DFT results

Compound; Space group; Functional; Result
IO5V; Cc; r²SCAN+SOC; "valence-band spin-splitting energy 0.00 meV; conduction-band spin splitting Δc 4 meV; linear spin-splitting coefficient of the conduction band 0.06 eV Å"
AsC2Nb4Zn; P-6m2; DFT (r2SCAN); V/N 14.4 Å^3/atom